{"compound": "monoclinic Lu2SiO5", "space_group": "P21/c", "system": "substitutional Na impurity at the Lu site (NaLu) (site 2 of 2), 1 in 8", "method": "mBEEF", "net spin moment of the cell [μB]": 2, "largest spin moment on one atom [μB]": 0.513}
{"compound": "tetragonal YSeF", "space_group": "P4/nmm", "system": "neutral F vacancy (VF), 24-atom cell", "method": "MS-B86bl", "net spin moment of the cell [μB]": 1, "largest spin moment on one atom [μB]": 0.112}
{"compound": "cubic Yb2RuH6", "space_group": "Fm-3m", "system": "neutral Yb vacancy (VYb), 36-atom cell", "method": "LAK", "remark": "4f moments left out", "net spin moment of the cell [μB]": 2, "largest spin moment on one atom [μB]": 0.445}
{"compound": "LaSe2", "space_group": "P21/c", "system": "Bi substituting for Se (next to 1 Se), 1 in 16", "method": "r2SCAN+D4", "remark": "doubtful", "net spin moment of the cell [μB]": 0.110, "largest spin moment on one atom [μB]": 0.025}
{"compound": "monoclinic LiTiP2O7", "space_group": "P21", "system": "substitutional As impurity at the P site (AsP) (site 2 of 2), 1 in 8", "method": "vdW-DF-C09", "net spin moment of the cell [μB]": 2, "largest spin moment on one atom [μB]": 0.876}
{"compound": "Ba3Sc2Cu2O5S2", "space_group": "I4/mmm", "system": "Pd substituting for Cu, 1 in 4", "method": "HSEsol", "remark": "doubtful", "net spin moment of the cell [μB]": 0.000, "largest spin moment on one atom [μB]": 0.000}
{"compound": "tetragonal KFeO2", "space_group": "I-42d", "system": "substitutional Pb impurity at the Fe site (PbFe), 1 in 8", "method": "LDA", "net spin moment of the cell [μB]": 4, "largest spin moment on one atom [μB]": 3.658}
{"compound": "triclinic ordered Ga0.8Al0.2P0.4As0.6", "space_group": "P1", "system": "neutral Ga vacancy (VGa) (site 3 of 4), 30-atom cell", "method": "LAK", "remark": "doubtful: the moment doesn't fit the electron count, so bands are partly filled on this k-mesh", "net spin moment of the cell [μB]": 1.346, "largest spin moment on one atom [μB]": 0.307}
{"compound": "ScAlN2", "space_group": "P3m1", "system": "Ge substituting for Al (site 1 of 2), 1 in 8", "method": "r²SCAN", "remark": "doubtful: the moment doesn't fit the electron count, so bands are partly filled on this k-mesh", "net spin moment of the cell [μB]": 0.500, "largest spin moment on one atom [μB]": 0.066}
{"compound": "tetragonal Al3NP2", "space_group": "P-4m2", "system": "substitutional Te impurity at the P site (TeP) (site 3 of 3), 1 in 16", "method": "MS2", "remark": "doubtful", "net spin moment of the cell [μB]": 0.090, "largest spin moment on one atom [μB]": 0.001}
{"compound": "monoclinic SO3", "space_group": "P21/c", "system": "substitutional Sb impurity at the S site (SbS), 1 in 8", "method": "optB86b-vdW", "net spin moment of the cell [μB]": 0.999, "largest spin moment on one atom [μB]": 0.565}
{"compound": "wollastonite-type CaGeO3", "system": "substitutional Bi impurity at the Ge site (BiGe) (site 2 of 3), 1 in 6", "method": "LDA", "net spin moment of the cell [μB]": 1, "largest spin moment on one atom [μB]": 0.395}
{"compound": "orthorhombic Nb2MoReSe8", "space_group": "Pmm2", "system": "substitutional Fe impurity at the Mo site (FeMo), 1 in 4", "method": "HSE06", "net spin moment of the cell [μB]": 3.489, "largest spin moment on one atom [μB]": 2.866}
{"compound": "tetragonal AgCuCdSiTe4", "space_group": "I-4", "system": "substitutional Ga impurity at the Cd site (GaCd), 1 in 5", "method": "PBEsol", "remark": "doubtful", "net spin moment of the cell [μB]": 0.199, "largest spin moment on one atom [μB]": 0.029}
{"compound": "monoclinic wolframite ScNbO4", "system": "substitutional Mo impurity at the Sc site (MoSc), 1 in 4", "method": "PBEsol", "net spin moment of the cell [μB]": 3, "largest spin moment on one atom [μB]": 1.588}
{"compound": "tetragonal K5PdO2I", "space_group": "P4/mmm", "system": "neutral I vacancy (VI), 36-atom cell", "method": "LDA", "remark": "doubtful", "net spin moment of the cell [μB]": 0.464, "largest spin moment on one atom [μB]": 0.030}
{"compound": "triclinic Na3Fe3Se6H2O22", "space_group": "P1", "system": "close pair", "method": "LDA+U", "net spin moment of the cell [μB]": 13, "largest spin moment on one atom [μB]": 4.135}
{"compound": "monoclinic Ba2ZnO2Cl2", "space_group": "C2/m", "system": "substitutional Sb impurity at the Zn site (SbZn), 1 in 6", "method": "PBEsol", "net spin moment of the cell [μB]": 1, "largest spin moment on one atom [μB]": 0.122}
{"compound": "tetragonal PtAuCuIn", "space_group": "I-4m2", "system": "substitutional Fe impurity at the Pt site (FePt), 1 in 8", "method": "r2SCAN+rVV10", "remark": "doubtful", "net spin moment of the cell [μB]": 2.76}
{"compound": "chalcopyrite AgInS2", "system": "substitutional Rh impurity at the Ag site (RhAg), 1 in 8", "method": "WC", "remark": "doubtful: the moment doesn't fit the electron count, so bands are partly filled on this k-mesh", "net spin moment of the cell [μB]": 1.259, "largest spin moment on one atom [μB]": 0.793}
{"compound": "orthorhombic MgAl2O4", "space_group": "Cmcm", "system": "substitutional Mn impurity at the Mg site (MnMg), 1 in 6", "method": "r²SCAN", "net spin moment of the cell [μB]": 5, "largest spin moment on one atom [μB]": 4.308}
{"compound": "tetragonal BeO", "space_group": "P42/mnm", "system": "substitutional P impurity at the O site (PO), 1 in 16", "method": "PBEsol", "net spin moment of the cell [μB]": 1, "largest spin moment on one atom [μB]": 0.292}
{"compound": "alpha-UO3", "space_group": "P-3m1", "system": "substitutional Cl impurity at the O site (ClO) (2-fold site), 1 in 27", "method": "revM11", "net spin moment of the cell [μB]": 1, "largest spin moment on one atom [μB]": 1.016}
{"compound": "trigonal ordered Ga0.5Al0.5As0.625Sb0.375", "space_group": "P3m1", "system": "substitutional Sn impurity at the Ga site (SnGa) (site 2 of 4), 1 in 12", "method": "PBEsol", "remark": "doubtful", "net spin moment of the cell [μB]": 0.249, "largest spin moment on one atom [μB]": 0.038}